DFT results

[r2SCAN+rVV10] amorphous Al2O3 bearing 7.2 fluorine atoms per square nanometer, surface Al atom (bonded to 2 F and 2 O, and to O of the adsorbate; 1.2 Å below the adsorbate-free surface's top heavy atom) beside adsorbed atomic O, at a coverage of 0.90/nm² (remark: one small patch, and a learned potential made the glass; the surface is metastable, as it has a lower form; a bond of the surface opens): shortest Al-F bond distance = 1.65 Å, longest Al–F bond = 2.05 Å, shortest Al-O bond distance = 1.77 Å, longest Al–O bond = 1.91 Å, surface–adsorbate Al–O bond length = 1.83 Å